HSE03 run on HgCd₂SSe₂ (space group Cm) finished: atomic volume = 28.0 Å³ per atom
PET-OMat-S (machine-learned potential) run on KNaLiAs (space group R3m) (remark: without LO-TO splitting) finished: highest Γ-point phonon frequency = 305 cm^-1